Simulation summary

We ran HSE06 + SOC on conduction electrons in barite-type barium selenate and found that its peak τ-scaled power factor σS²/τ at 300 K is 2.9 ×10¹⁰ W/(m K² s), its peak τ-scaled power factor σS²/τ at 600 K is 7.9 ×10¹⁰ W/(m K² s) and its peak τ-scaled power factor σS²/τ at 900 K is 14 ×10¹⁰ W/(m K² s).

When conduction electrons in Ca$_{2}$Sr$_{3}$Si$_{2}$N$_{6}$ (space group C2/c, #15) is calculated with HSE06 + SOC, the peak τ-scaled power factor σS²/τ at 300 K is 2.7 ×10¹⁰ W/(m K² s), the peak τ-scaled power factor σS²/τ at 600 K is 7.1 ×10¹⁰ W/(m K² s) and the peak τ-scaled power factor σS²/τ at 900 K is 12 ×10¹⁰ W/(m K² s).

We ran r2SCAN + SOC on conduction electrons in C$_{18}$H$_{26}$K$_{2}$N$_{2}$O$_{4}$S$_{4}$ (space group P-1, #2) and found that its peak τ-scaled power factor σS²/τ at 300 K is 6.8 ×10¹⁰ W/(m K² s), its peak τ-scaled power factor σS²/τ at 600 K is 6.6 ×10¹⁰ W/(m K² s) and its peak τ-scaled power factor σS²/τ at 900 K is 6.4 ×10¹⁰ W/(m K² s).

When hole transport in Pr$_{2}$O$_{2}$S (praseodymium oxysulphide) (space group P-3m1, #164) is calculated with r2SCAN + SOC, the peak τ-scaled power factor σS²/τ at 300 K is 9.7 ×10¹⁰ W/(m K² s), the peak τ-scaled power factor σS²/τ at 600 K is 25 ×10¹⁰ W/(m K² s) and the peak τ-scaled power factor σS²/τ at 900 K is 40 ×10¹⁰ W/(m K² s).

We ran HSE06 + SOC on conduction electrons in elpasolite AlNaRb$_{2}$F$_{6}$ and found that its peak τ-scaled power factor σS²/τ at 300 K is 2.9 ×10¹⁰ W/(m K² s), its peak τ-scaled power factor σS²/τ at 600 K is 8.2 ×10¹⁰ W/(m K² s) and its peak τ-scaled power factor σS²/τ at 900 K is 15 ×10¹⁰ W/(m K² s).

We ran r2SCAN + SOC on hole transport in Ag$_{3}$NSeO$_{3}$ (space group R3c, #161) (remark: The undoped crystal's own electrons and holes change the coefficient by 10 μV/K or more up to 10¹⁹ per cm³ at 900 K, and the second set's often at heavier doping and lower temperature too. Those values, of which some even have their sign reversed, hang on the gap, and on giving electrons and holes the same relaxation time. r2SCAN usually makes a gap too narrow. HSE06 gives these bands a gap of 1.84 eV) and found that its peak τ-scaled power factor σS²/τ at 300 K is 20 ×10¹⁰ W/(m K² s), its peak τ-scaled power factor σS²/τ at 600 K is 25 ×10¹⁰ W/(m K² s) and its peak τ-scaled power factor σS²/τ at 900 K is 28 ×10¹⁰ W/(m K² s).

When conduction electrons in ordered Mg$_{0.25}$Hg$_{0.75}$Se (space group I-42m, #121) is calculated with r2SCAN + SOC (remark: The undoped crystal's own electrons and holes change the coefficient by 10 μV/K or more up to 10¹⁸ per cm³ at 600 K and up to 10¹⁸ at 900 K, and the second set's often at heavier doping and lower temperature too. Those values hang on the gap, and on giving electrons and holes the same relaxation time. r2SCAN usually makes a gap too narrow. HSE06 gives these bands a gap of 0.69 eV), the maximum S²σ/τ at 900 K for abs(S) ≥ 100 μV/K is 4.3 ×10¹⁰ W/(m K² s).

We ran HSE06 + SOC on hole transport in KZnCO$_{3}$F (space group P-6c2, #188) and found that its peak τ-scaled power factor σS²/τ at 300 K is 21 ×10¹⁰ W/(m K² s), its peak τ-scaled power factor σS²/τ at 600 K is 31 ×10¹⁰ W/(m K² s) and its peak τ-scaled power factor σS²/τ at 900 K is 32 ×10¹⁰ W/(m K² s).

We ran HSE06 + SOC on holes in CdIn4As4Se (space group R3m) and found that its maximum S²σ/τ at 300 K for abs(S) ≥ 100 μV/K is 2.1 ×10¹⁰ W/(m K² s) and its maximum S²σ/τ at 600 K for abs(S) ≥ 100 μV/K is 8.9 ×10¹⁰ W/(m K² s).

We ran HSE06 + SOC on conduction electrons in Mg(HSeO$_{3}$)$_{2}$ (magnesium hydrogen selenite) (space group P2$_{1}$/c, #14) and found that its peak τ-scaled power factor σS²/τ at 300 K is 6.1 ×10¹⁰ W/(m K² s), its peak τ-scaled power factor σS²/τ at 600 K is 15 ×10¹⁰ W/(m K² s) and its peak τ-scaled power factor σS²/τ at 900 K is 22 ×10¹⁰ W/(m K² s).

We ran r2SCAN + SOC on electrons in MgGa2Se2S2 (space group R-3m) and found that its maximum S²σ/τ at 300 K for abs(S) ≥ 100 μV/K is 1.9 ×10¹⁰ W/(m K² s) and its maximum S²σ/τ at 600 K for abs(S) ≥ 100 μV/K is 5.9 ×10¹⁰ W/(m K² s).

We ran r2SCAN + SOC on conduction electrons in Ag$_{2}$BaSiSe$_{4}$ (space group I222, #23) (remark: The undoped crystal's own electrons and holes change the coefficient by 10 μV/K or more up to 10¹⁸ per cm³ at 900 K, and the second set's often at heavier doping and lower temperature too. Those values hang on the gap, and on giving electrons and holes the same relaxation time. r2SCAN usually makes a gap too narrow. HSE06 gives these bands a gap of 1.23 eV) and found that its maximum S²σ/τ at 300 K for abs(S) ≥ 100 μV/K is 2.1 ×10¹⁰ W/(m K² s), its maximum S²σ/τ at 600 K for abs(S) ≥ 100 μV/K is 9.1 ×10¹⁰ W/(m K² s) and its maximum S²σ/τ at 900 K for abs(S) ≥ 100 μV/K is 20 ×10¹⁰ W/(m K² s).